Simulation summary

wurtzite BeO, migration of the hafnium interstitial, path: the lowest for long-range travel within one plane, charge +4; r2SCAN (remark: a rival form or path lies close; not checked against measurements); lowest eigenvalue of the saddle-point elastic dipole tensor relative to the orientation-averaged ground state (positive for lattice expansion): -16.7 eV; second-largest eigenvalue of the migration dipole tensor P_sad − ⟨P_gs⟩, ground state averaged over its orientations, positive sign for dilation: 0.8 eV; max. principal value of the migration dipole tensor, transition state minus orientational average of the ground state (> 0 for expansion): 21.8 eV
cubic BN (#216), diffusion of nitrogen-site fluorine via nitrogen vacancies, path: the lowest for long-range travel, charge +3; PBEsol (remark: the pair may not be bound; a rival form or path lies close; not checked against measurements); lowest eigenvalue of the saddle-point elastic dipole tensor relative to the orientation-averaged ground state (positive for lattice expansion): -8.6 eV; second-largest eigenvalue of the migration dipole tensor P_sad − ⟨P_gs⟩, ground state averaged over its orientations, positive sign for dilation: -3.4 eV; max. principal value of the migration dipole tensor, transition state minus orientational average of the ground state (> 0 for expansion): 33.4 eV
zincblende SiC, diffusion of silicon-site sulfur via silicon vacancies, path: the lowest for long-range travel, charge 0; HSE06 (remark: not checked against measurements); lowest eigenvalue of the saddle-point elastic dipole tensor relative to the orientation-averaged ground state (positive for lattice expansion): -10.8 eV; second-largest eigenvalue of the migration dipole tensor P_sad − ⟨P_gs⟩, ground state averaged over its orientations, positive sign for dilation: 0.4 eV; max. principal value of the migration dipole tensor, transition state minus orientational average of the ground state (> 0 for expansion): 16.3 eV
cubic BAs (#216), migration of the antimony interstitial, path: the lowest for long-range travel, charge +1; PBEsol (remark: not checked against measurements); lowest eigenvalue of the saddle-point elastic dipole tensor relative to the orientation-averaged ground state (positive for lattice expansion): -13.3 eV; second-largest eigenvalue of the migration dipole tensor P_sad − ⟨P_gs⟩, ground state averaged over its orientations, positive sign for dilation: -8.9 eV; max. principal value of the migration dipole tensor, transition state minus orientational average of the ground state (> 0 for expansion): 14.6 eV
zincblende ZnS (#216), migration of the manganese interstitial, path: the lowest for long-range travel, charge +2; r2SCAN (remark: not checked against measurements); lowest eigenvalue of the saddle-point elastic dipole tensor relative to the orientation-averaged ground state (positive for lattice expansion): -1.6 eV; second-largest eigenvalue of the migration dipole tensor P_sad − ⟨P_gs⟩, ground state averaged over its orientations, positive sign for dilation: 2.0 eV; max. principal value of the migration dipole tensor, transition state minus orientational average of the ground state (> 0 for expansion): 2.0 eV
GaP, migration of the carbon interstitial, path: the lowest for long-range travel, charge +2; HSE06 (remark: not checked against measurements); lowest eigenvalue of the saddle-point elastic dipole tensor relative to the orientation-averaged ground state (positive for lattice expansion): -5.0 eV; second-largest eigenvalue of the migration dipole tensor P_sad − ⟨P_gs⟩, ground state averaged over its orientations, positive sign for dilation: 2.9 eV; max. principal value of the migration dipole tensor, transition state minus orientational average of the ground state (> 0 for expansion): 8.8 eV
alpha-Ti (#194), diffusion of titanium-site palladium via titanium vacancies, path: the lowest for long-range travel within one plane; PBEsol (remark: a rival form or path lies close; this method missed its lab check); lowest eigenvalue of the saddle-point elastic dipole tensor relative to the orientation-averaged ground state (positive for lattice expansion): -3.0 eV; second-largest eigenvalue of the migration dipole tensor P_sad − ⟨P_gs⟩, ground state averaged over its orientations, positive sign for dilation: 0.6 eV; max. principal value of the migration dipole tensor, transition state minus orientational average of the ground state (> 0 for expansion): 4.9 eV
fluorite CaF2, migration of the nitrogen interstitial, path: the lowest for long-range travel, charge -1; HSE06 (remark: a rival form or path lies close; the supercell may bias an open shell's anisotropy; not checked against measurements); lowest eigenvalue of the saddle-point elastic dipole tensor relative to the orientation-averaged ground state (positive for lattice expansion): 1.2 eV; second-largest eigenvalue of the migration dipole tensor P_sad − ⟨P_gs⟩, ground state averaged over its orientations, positive sign for dilation: 4.2 eV; max. principal value of the migration dipole tensor, transition state minus orientational average of the ground state (> 0 for expansion): 4.6 eV
CuAu-I ordered InGaAs2 (#115), migration of the palladium interstitial, an ordered alloy, path: the lowest for long-range travel within one plane, charge 0; r2SCAN (remark: a rival form or path lies close; not checked against measurements); lowest eigenvalue of the saddle-point elastic dipole tensor relative to the orientation-averaged ground state (positive for lattice expansion): -0.1 eV; second-largest eigenvalue of the migration dipole tensor P_sad − ⟨P_gs⟩, ground state averaged over its orientations, positive sign for dilation: 1.5 eV; max. principal value of the migration dipole tensor, transition state minus orientational average of the ground state (> 0 for expansion): 3.8 eV
rhombohedral LaAlO3 (R-3c), Pd migration by the interstitial mechanism, path: the lowest for long-range travel, charge +2; PBEsol (remark: rough, as the host's stress is far from linear; depends on the cell's size; not checked against measurements); lowest eigenvalue of the saddle-point elastic dipole tensor relative to the orientation-averaged ground state (positive for lattice expansion): -10.3 eV; second-largest eigenvalue of the migration dipole tensor P_sad − ⟨P_gs⟩, ground state averaged over its orientations, positive sign for dilation: 2.5 eV; max. principal value of the migration dipole tensor, transition state minus orientational average of the ground state (> 0 for expansion): 23.0 eV
cubic C (#227), migration of the molybdenum interstitial, path: the lowest for long-range travel, charge 0; PBEsol (remark: the same calculation in r2SCAN missed its lab check); lowest eigenvalue of the saddle-point elastic dipole tensor relative to the orientation-averaged ground state (positive for lattice expansion): -23.6 eV; second-largest eigenvalue of the migration dipole tensor P_sad − ⟨P_gs⟩, ground state averaged over its orientations, positive sign for dilation: 6.5 eV; max. principal value of the migration dipole tensor, transition state minus orientational average of the ground state (> 0 for expansion): 29.3 eV
Ni, diffusion of nickel-site zinc via nickel vacancies, path: the lowest for long-range travel; RPBE (remark: this method missed its lab check); lowest eigenvalue of the saddle-point elastic dipole tensor relative to the orientation-averaged ground state (positive for lattice expansion): -1.1 eV; second-largest eigenvalue of the migration dipole tensor P_sad − ⟨P_gs⟩, ground state averaged over its orientations, positive sign for dilation: 0.0 eV; max. principal value of the migration dipole tensor, transition state minus orientational average of the ground state (> 0 for expansion): 7.3 eV